Formula	System	Theory	Remark	log10 of the reverse rate constant in s⁻¹ at 250 °C	log10 of the reactive uptake coefficient at 250 °C
amorphous Al2O3 film surface with an areal OH density of 7.2/nm²	reaction O-H* + SiH2Cl2 → O-SiH2Cl* + HCl, 1.11 nm² periodic slab, gas held at 10 Pa	transition-state theory on r2SCAN+rVV10	this method missed its lab check on sticking probabilities; one patch of a glass that a learned potential made; other bonds change too; the saddle covers only part of the step; the slab has a lower form	8.1	0.0